Simulation summary

Formula  Space group  Method  Pressure derivative of the band gap [meV/GPa]  Calculated band-gap deformation potential dE_g/d ln V [eV]  Calculated dE_g^dir/d ln V [eV]  Volume scaling exponent of the magnetic moment  Bulk modulus [GPa]
EuGeS3  P-1  r2SCAN+rVV10  -40.5  1.34  1.17  0.01  33.1